Calculations on triclinic ordered Sr$_{5}$N$_{2}$Se$_{0.5}$S$_{1.5}$ (P1) (-3% biaxial strain in the (010) plane, other dimensions held) with HSE06 hybrid DFT yield a calculated band gap of 1.71 eV.

Calculations on B20 chromium monogermanide (-3% biaxial strain in the (001) plane) with WC yield a DOS near E$_{F}$ (about ±0.2 eV) of 0.927 states/eV per atom, a near-E$_{F}$ spin polarization of 27.82 % and a max. atomic spin moment m$_{s}$ of 0.641 μB.

Calculations on tetragonal Cs$_{2}$F$_{7}$KV (P4/mbm) with PBE+U yield a max. atomic spin moment m$_{s}$ of 0.980 μB.

Calculations on trigonal AgScTe$_{2}$ (P3m1) with HSE06 hybrid DFT yield an elastic tensor component C$_{33}$ of 79.51 GPa, an elastic tensor component C$_{44}$ of 12.40 GPa, a ν$_{VRH}$ of 0.352, a longitudinal wave velocity of the polycrystalline aggregate of 3.486 km/s, a transverse wave speed c$_{T}$ in a polycrystalline solid of 1.668 km/s and a Debye temperature from elastic constants of 181.1 K.

Calculations on monoclinic Cu$_{2}$Ga$_{2}$S$_{5}$Zn (Cm) (+2.4% biaxial strain in the (010) plane) with r2SCAN meta-GGA yield a largest Ga–ligand distance in the first coordination shell of 2.354 Å and a perpendicular strain ε$_{⊥}$ along the (010) normal of -1.621 %.

With HSE06 hybrid DFT, we obtain for rhombohedral ordered Mg$_{0.4}$Zn$_{0.6}$Se$_{0.6}$Te$_{0.4}$ (R3m) a calculated band gap of 1.44 eV.

Calculations on tausonite (strontium titanate) (+2.4% biaxial strain in the (111) plane) with r2SCAN meta-GGA yield a calculated band gap of 2.05 eV. In experiments on unstrained SrTiO3 (Pm-3m), the band gap is 3.2 eV (bulk).

With DFT (PBEsol), we obtain for Os2PO5 (I41/amd) (-3% uniaxial strain along [001], other dimensions held) a DOS near E$_{F}$ (about ±0.4 eV) of 0.115 states/eV per atom and a uniaxial stress σ (positive in tension) of -7.041 GPa.

With r2SCAN meta-GGA, we obtain for Ag2CuAsS4 (Ama2) an enthalpy of formation of -0.10 eV/atom.

Calculations on tetragonal MgPd$_{2}$Pt (P4/mmm) with r2SCAN meta-GGA yield an enthalpy of formation of -0.52 eV/atom.

With MACE-MPA-0 (machine-learned potential), we obtain for hexagonal CoFe$_{2}$Pt (P-6m2) a mean atomic volume of 13.1 Å3/atom.

With DFT (PBEsol), we obtain for rhombohedral CaCoGa$_{4}$Pt$_{2}$ (R-3m) an enthalpy of formation of -0.57 eV/atom.

Calculations on rhombohedral HfIn$_{2}$MgO$_{6}$ (R-3) with HSE06 hybrid DFT yield a mean atomic volume of 12.4 Å3/atom.

Calculations on Ba6MgCu (I4/mmm) with HSE06 hybrid DFT (remark: without LO-TO splitting) yield a highest optical phonon frequency at Γ of 158 cm-1.

Calculations on rhombohedral ordered Mg$_{0.5}$Cd$_{0.5}$S$_{0.5}$Se$_{0.5}$ (R3m) (on the lattice of MgZnSSe) with r2SCAN meta-GGA yield an average electron effective mass of 0.20 m_e.

Calculations on Pb3Sn2HgS6 (C2/m) with r2SCAN meta-GGA yield a lowest optical phonon frequency at Γ (imaginary shown as negative) of -55.65 cm-1.

With DFT (PBEsol), we obtain for orthorhombic aluminum arsenate (C222$_{1}$) (on the lattice of GaAsO4) a Debye temperature from elastic constants of 353.5 K.

With r2SCAN meta-GGA, we obtain for tetragonal ordered NiGe$_{0.5}$Si$_{0.5}$ (P4/nmm) an enthalpy of formation of -0.28 eV/atom.

Calculations on CrFe2ZnN (P4/mmm) with SevenNet-0 (machine-learned potential) yield a bulk modulus B of 211 GPa.

Calculations on hexagonal Ni$_{5}$Pr (P6/mmm) with PBEsol+SOC (remark: doubtful) yield a net magnetic moment μ of 0.00 Bohr magnetons per atom.

With rev-vdW-DF2, we obtain for tetragonal BiLu$_{2}$N (P4/nmm) a mean atomic volume of 21.8 Å3/atom.

With PET-OMAD-S (machine-learned potential), we obtain for cubic PSr (Fm-3m) a total energy with respect to the C2/m structure of 263.4 meV atom⁻¹.

Calculations on monoclinic As$_{2}$BaO$_{8}$Si (C2/m) with HSE06 hybrid DFT yield a calculated band gap of 5.59 eV.

With DFT (PBEsol), we obtain for tetragonal Ge$_{2}$HfNiPd$_{2}$ (P-4m2) a DOS near E$_{F}$ (about ±0.2 eV) of 0.656 states/eV per atom.